Task: estimate the DFT (LDA) result for Hf3Co2Li3 (space group P-62m).
Answer: calculated band gap 0.00 eV